First-principles data

DD-RSH-CAM run on tetragonal rutile tin dioxide, Be_Sn defect (remark: the host's gap may be too wide) finished: transition level above valence band (+2/+1) = 1.66 eV, transition level below conduction band (+2/+1) = 2.48 eV